We ran r2SCAN on Ti3Fe2Ni (space group P4/mmm) and found that its EFG Vzz (Fe) is 0.36 ×10²¹ V/m², its EFG asymmetry parameter η at the Fe site is 0.00, its EFG Vzz (Ni) is -0.28 ×10²¹ V/m², its EFG asymmetry parameter η at the Ni site is 0.00, its Ni quadrupolar coupling constant CQ (absolute value) is 1.08 MHz and its highest-frequency Ni NQR line is 0.541 MHz. When Mg2HfNbN4 (space group P2/m) is calculated with r2SCAN, the ρλ along the worst axis is 30.2 ×10⁻¹⁶ Ω m². When NaDyPd6O8 (space group Pm-3) is calculated with r2SCAN, the fraction of incident sunlight absorbed by an opaque specimen is 62 %, the luminous transmittance of a 10 nm thick film is 47 % and the interband ε2 averaged over 800–2500 nm is 9.9. We ran r2SCAN on Sc3Ti2TaN6 (space group C2/m) and found that its single-crystal elastic constant C46 is 20.1 GPa. We ran r²SCAN+rVV10 on AgSn3Te4 (space group I4/mmm) and found that its absorptive part of the interband relative permittivity at 3 eV is 16 and its absorptive part of the interband relative permittivity at 5 eV is 4.0. We ran r²SCAN+rVV10 on Rb3AsCl6 (space group P21/c) and found that its dNN(As–Cl) is 2.49 Å and its dNN(Rb–Cl) is 3.13 Å. When BaSnS2 (space group Pnma) is calculated with HSE06, the calculated direct gap Eg^dir is 1.95 eV, the calculated band gap in the presence of spin-orbit coupling is 1.90 eV and the calculated minimum direct band gap with spin-orbit coupling is 1.94 eV. Experiment gives BaSnS2 (monoclinic, P21/c) a band gap of 2.4 eV. We ran r2SCAN on Ag4Zn8In (space group Pmm2) and found that its position of the reflectivity dip is 600 nm and its reflectivity at the bottom of the spectral dip is 69 %.